Computed values

1. intermetallic YbLu$_3$Co$_8$ [P$\bar{4}$m2, No. 115]: HISS (remark: doubtful: it includes the strain energy of another functional's geometry) ΔH$_{mix}$ relative to YbCo$_2$ (Fd$\bar{3}$m) and LuCo$_2$ (Fd$\bar{3}$m) 3.799 meV atom⁻¹